optB88-vdW//rev-vdW-DF2 predicts that the overall reaction ZrI4(g) + 2 Si2H6(g) = ZrSi2(s) + 2 SiI2(g) + 6 H2(g) (remark: this method missed its lab check, putting depositions too far uphill) has a ZPE-uncorrected reaction energy (electronic energies only) of 2.70 eV, a free energy change of the reaction at 200 °C, 1 bar of each gas of -0.27 eV, a free energy change of the reaction at 300 °C, 1 bar of each gas of -0.82 eV and a free energy change of the reaction at 400 °C, 1 bar of each gas of -1.38 eV.
ωB97M-V without VV10//ωB97X-D3(BJ) gives gaseous VO(OEt)3 (name: triethoxooxovanadium) (remark: not checked against measurements) an average static electronic dipole polarizability of 19.3 Å^3.
HSE06 on r2SCAN geometries gives a Zn atom (bonded to 5 O; 3.76 Å from the defect) at an O vacancy with one H 2.6 Å away (charge -1; as H on metal; the missing O was bonded to 4 Zn; the metals nearest to the vacant site are Zn at 1.5 Å, Zn at 1.6 Å, Zn at 1.8 Å, Zn at 2.1 Å and Zn at 3.5 Å) in amorphous ternary oxide containing gallium and zinc in a mole ratio of 1 to 2 (remark: such values missed their lab check; a learned potential made the glass; metals trap two of the electrons, and in HSE06 such forms are almost never as stable as charge +1) a C_Q(⁶⁷Zn) of 17.8 MHz.
RPBE on r2SCAN geometries gives vacancy-assisted In migration in VN [P-6m2] (on V's site, paired with a vacancy of V) (remark: not checked against measurements; a structure wasn't relaxed in its final electronic state) a vacancy–solute binding energy, positive for attraction of 0.69 eV.
r2SCAN + T-matrix and Boltzmann transport gives C on O's site in rutile GeO2 [P42/mnm] (charge -1, 1 unpaired electron, no free-carrier scattering, 1e20 defects/cm³, 300 K, relaxation-time approximation) (remark: this method missed its lab check on dopants that give free carriers; the defect's scattering is probably a little low; leaves out scattering by the defect's spin or reorientation) a frequency below which phonons carry 50% of the heat of 3.9 THz and a phonon mean free path (MFP) at which cumulative κ reaches 50% of the total of 75 nm.
DFT-HSE06 predicts that a W interstitial in GaAs (charge +2, spin 1, about C3v symmetry, nucleus: As with 4 Ga at 2.50 to 2.53 Å and 1 W at 2.78 Å, 2.78 Å from the atom with the most spin, mean of 3 alike) has a ⁷⁵As NQCC of 29.7 MHz, a η_EFG of 0.87, a ∫(ρ↑ − ρ↓) dV over the atom's Voronoi cell of 0.080 electrons, a net s-electron spin within the atom's projector augmented-wave sphere of 0.001 electrons, a site-projected net spin of p character (PAW sphere) of 0.035 electrons and a d-projected spin magnetization within the atom's PAW sphere of 0.001 electrons.
DFT-r2SCAN gives an O atom (bonded to 1 Ga and 2 Zn; 2.44 Å from the defect) at interstitial H (charge -1; as a hydroxyl; nearest metals Zn at 2.4 Å, Zn at 2.5 Å, In at 2.6 Å, Ga at 2.9 Å and Ga at 3.3 Å) in amorphous indium gallium zinc oxide with an atomic ratio of In:Ga:Zn = 2:3:1 (remark: not checked against measurements; a learned potential made the glass; metals trap two of the electrons, and in HSE06 such forms are almost never as stable as charge +1; includes a lasting rearrangement of the glass; without the cell's charged background, about 0.2 eV higher per unit of positive charge; with the core hole its sign may differ) an O 1s BE shift (initial state only) vs. mean O BE of the defect-free film of -0.88 eV and an initial-state O 1s core-level shift (CLS) from the same atom's binding energy in the pristine structure of -0.40 eV.
PBEsol on HSE06 geometries gives Sn at the Hf position paired with Mg at the Hf position in monoclinic HfO2 [P2_1/c] (charge -1, spin 1/2, about C1 symmetry, nucleus: O with 1 Hf at 2.17 Å, 1 Mg at 2.17 Å and 1 Sn at 2.21 Å, with the most spin) (remark: this charge is never the stable one) a ¹⁷O Fermi contact term of -20.2 MHz, a ¹⁷O dipolar hyperfine coupling T (A∥ = a_iso + 2T) of -85.6 MHz, a ¹⁷O quadrupole coupling constant of -8.68 MHz and a ∫(ρ↑ − ρ↓) dV over the atom's Voronoi cell of 0.592 electrons.
DFT-PBEsol gives Ce-substituted Pca2₁ HfO2, 12.5% of cation sites ((001) film at -2% biaxial strain, one quasi-random Hf28Ce4O64 cell, uniform polarization reversal through the tetragonal structure) (remark: the same calculation in r2SCAN+rVV10 missed its lab check; real films switch at far lower fields) a forward intrinsic coercive field (maximum-slope estimate from the switching path) of 13.3 MV/cm and a homogeneous-switching coercive field from the path's steepest slope, backward of 12.6 MV/cm.
ωB97M-V/SMD//B3LYP-D4 gives H3O⁺-assisted cleavage of the Ge–Si bond by HF in water for the Ge(OH)3-SiH3 cluster model of SiGe (3 further explicit waters, etchant at 1 mol/L, its parts already together, associative path) (remark: this method missed its lab check; ωB97M-V's barriers for Ge and SiGe are far above those from measured etch rates) a contribution of the gas-phase electronic energy to Δ‡G at T = 25 °C of 345.6 kJ/mol, an implicit-solvent correction to the activation free energy at 25 °C of -135.7 kJ/mol, a ZPE part of the Gibbs barrier (25 °C) of -13.1 kJ/mol, a thermal enthalpy term in the activation free energy at 25 °C of -3.0 kJ/mol and an entropic component of the activation free energy (−TΔS, 25 °C) of 1.4 kJ/mol.
r2SCAN+rVV10 predicts that Pca2₁ ZrO2 with 3.12% Sc on cation sites and 1.56% H on anion sites (stress-free, one quasi-random Zr31ScO63H cell, uniform polarization reversal with oxygen crossing the cation planes, through Pbcm) has a mean displacement of the anion sublattice relative to the cation sublattice of 0.701 angstrom and a path-averaged effective charge of an anion of -1.99 e.
PBEsol ΔSCF on r2SCAN+rVV10 geometries predicts that a Cl atom (bonded to 2 Zn of the surface; accepting an H bond from O) of reacted HCl (split into Cl (on Zn) and H (on O)) on hydroxylated wurtzite ZnO(0001) (5.6 bridging OH/nm²) (coverage 0.92 per nm²) (remark: not checked against measurements; the slab has an unscreened polarization field; other products may be lower) has a Cl 2p3/2 binding energy shift relative to Cl bonded to H in gas-phase HCl of -5.47 eV.
optB86b-vdW on r2SCAN geometries predicts that vacancy-assisted Ag migration in IrSi [Pnma] (on Si's site, paired with a vacancy of Si, axes b < a < c) (remark: not checked against measurements; activation energies built on it missed their lab check) has a migration energy along [010] of 1.07 eV, an upper bound on the migration barrier for three-dimensional diffusion of 1.98 eV and an energy of the highest solute–vacancy exchange transition state above the lowest-energy solute–vacancy pair of 0.26 eV.
r2SCAN+rVV10 predicts that In-doped polar orthorhombic HfO2 (Pca2₁) with In on 6.25% of cation sites and charge-compensating vacancies on 1.56% of O sites ((001) film at +2% biaxial strain, one quasi-random Hf30In2O63 cell, uniform polarization reversal through the tetragonal structure) (remark: the tetragonal structure is no minimum here, so the path may pass by others) has a VTS per cation of 34.39 Å^3 and a computed band gap Eg (at the transition state) of 4.15 eV.
harmonic transition-state theory on r2SCAN+rVV10//rev-vdW-DF2 predicts that the reaction SiH3CH3* → CH3* + SiH3* on Co/Si-terminated CoSi(100) precovered with 1.9 (EtCp) per nm² (1.56 nm² cell) (remark: the same calculation in rev-vdW-DF2 missed its lab check on clean surfaces' barriers; it may split as it lands; the slab's lower magnetic state isn't used) has a base-10 logarithm of the forward reaction rate constant in s⁻¹ at 200 °C of 1.5, a base-10 logarithm of the forward reaction rate constant in s⁻¹ at 300 °C of 3.3 and a base-10 logarithm of the forward reaction rate constant in s⁻¹ at 400 °C of 4.6.
HSE06+D3(BJ)//r2SCAN+rVV10 predicts that Mn_6 cluster on monolayer MoTe2 (unreacted with the surface) (remark: the same calculation in r2SCAN+rVV10 missed its lab check; rests on an intact structure that is metastable against reacting with the surface; its magnetic state differs between methods) has an energy change on going from the flat-lying to the heaped or upright form of 0.59 eV.